* gamma-nickel, Hf_Ni, 1 in every 27 substituted: DFT (PBEsol) ΔE_sub -1.2 eV
* Y2ZnO4 (C2/m), Hf_Y (site 2 of 2), 1 in every 8 substituted: DFT (PBEsol) (remark: doubtful: two programs disagree under PBEsol) ΔE_sub 0.9 eV
* K3ZnF6 (I4/m), Sr substituting for K (8-fold site), 1 in 9: r2SCAN+D3(BJ)-ATM+SOC ΔE_sub -5.9 eV
* BaAlBO3F2 (P-62c), P substituting for O, 1 in 18: DFT (PBEsol) ΔE_sub 7.8 eV
* NaZr2VF11 (C2/m), O_F (site 4 of 5), 1 in every 22 substituted: DFT-LDA (remark: doubtful: it includes the strain energy of another functional's geometry) ΔE_sub 0.9 eV
* ScPtNiSn (F-43m), Mn_Sc, 1 in every 8 substituted: r2SCAN meta-GGA (remark: doubtful: it includes the strain energy of another functional's geometry) ΔE_sub 1.6 eV
* YScN2 (R3m), O_N (site 8 of 8), 1 in every 24 substituted: r2SCAN+D3(BJ)-ATM (remark: doubtful: it includes the strain energy of another functional's geometry) ΔE_sub -3.3 eV
* Cu3Sn (I4/mmm), Li substituting for Cu (site 2 of 2), 1 in 24: DFT (PBEsol) ΔE_sub -0.6 eV
* Li3PS4 (Pmn21), Br substituting for S (site 2 of 3), 1 in 16: r2SCAN meta-GGA ΔE_sub 0.4 eV
* Mg2ZrRh (F-43m), Cd_Mg (next to 4 Mg and 4 Zr), 1 in every 16 substituted: r2SCAN+SOC ΔE_sub -0.3 eV
* BeSnPAs (I212121), Nb substituting for Sn, 1 in 8: r2SCAN+D3(BJ)-ATM ΔE_sub 1.0 eV
* cobalt monoboride (I41/amd), Mn_Co, 1 in every 16 substituted: DFT (PBEsol) ΔE_sub 0.0 eV